Relaxed structures from a DFT study of the gas-phase abstraction Sc(Me-amd)Cp2 + H → Sc(CH3NC(CH2)NCH3)Cp2 + H2; Me-amd: N,N'-dimethylacetamidinate

They can include metastable forms and fragments. Learned potentials proposed many of the starting structures.

The reactants' complex (14 C, 20 H, 2 N and 1 Sc atoms, doublet), relaxed in ωB97X-D3(BJ):
37
pbc="F F F"
Sc 0.621 0.106 0.624
C -0.238 1.791 -2.267
H -1.072 2.518 -2.278
H -0.192 1.316 -3.265
H 0.69 2.369 -2.142
N -0.34 0.835 -1.193
C -1.363 0.007 -1.048
C -2.527 -0.082 -2.005
H -3.466 0.148 -1.477
H -2.616 -1.108 -2.394
H -2.423 0.606 -2.852
N -1.286 -0.761 0.031
C -2.278 -1.761 0.333
H -2.03 -2.239 1.292
H -3.297 -1.341 0.432
H -2.325 -2.564 -0.428
C 2.61 -1.222 1.268
H 2.952 -1.181 2.302
C 3.01 -0.352 0.221
H 3.723 0.469 0.307
C 2.328 -0.747 -0.957
H 2.402 -0.267 -1.933
C 1.498 -1.844 -0.637
H 0.816 -2.352 -1.318
C 1.67 -2.137 0.74
H 1.157 -2.924 1.297
C 0.523 0.666 3.024
H 0.696 -0.125 3.755
C -0.732 1.042 2.479
H -1.692 0.573 2.695
C -0.516 2.102 1.571
H -1.276 2.588 0.961
C 0.874 2.39 1.555
H 1.363 3.152 0.946
C 1.512 1.513 2.462
H 2.58 1.48 2.676
H -1.357 -2.665 -4.776
